DFT results

Calculations on the (010) surface of La2AgF8 (C2/m) (16.9 Å film) with HSE06 (remark: doubtful: it includes the strain energy of another functional's geometry) yield a surface energy σ of 0.36 J m-2.
With r²SCAN, we obtain for a tetragonal Ba2Cd(110) slab (I4/mmm) (8.9 Å slab) a surface energy σ of 0.39 J m-2.
With GAM, we obtain for a monoclinic Ag2CdGeSe3Te(010) slab (Cm) (12.6 Å slab) (remark: doubtful: it includes the strain energy of another functional's geometry) a surface energy σ of 0.23 J m-2.
With HSE06, we obtain for the (001) surface of MgYPd (Pnma) (8.6 Å film) (remark: doubtful: it includes the strain energy of another functional's geometry) a surface energy σ of 1.17 J m-2.
Calculations on the (100) surface of Ti2NbGe2 (P4/mbm) (10.2 Å film) with SevenNet-0 (machine-learned potential) yield a surface energy σ of 2.06 J m-2.
With PBEsol, we obtain for the (11-20) surface of NaAcTe2 (R-3m) (4.7 Å film) a surface energy σ of 0.49 J m-2.
Calculations on the (010) surface of SrAgCrTe3 (P21/m) (8.4 Å film) with r²SCAN+rVV10 yield a surface energy σ of 0.69 J m-2.
Calculations on a monoclinic Ca3Zn2Si4(010) slab (C2/m) (4.1 Å slab) with MACE-MPA-0 (machine-learned potential) yield a surface energy σ of 0.89 J m-2.
Calculations on a tetragonal HfAsP(100) slab (P4/nmm) (14.3 Å slab) with r²SCAN yield a surface energy σ of 1.42 J m-2.
Calculations on the (110) surface of CePdIn4 (Cmcm) (4.4 Å film) with BEEF-vdW (remark: doubtful: it includes the strain energy of another functional's geometry) yield a surface energy σ of 0.77 J m-2.
Calculations on the (001) surface of HfS2 (Fd-3m) (10.2 Å film) with r²SCAN yield a surface energy σ of 0.60 J m-2.
With r²SCAN+rVV10, we obtain for a monoclinic RuNi4Al5(110) slab (C2/m) (7.7 Å slab) a surface energy σ of 2.29 J m-2.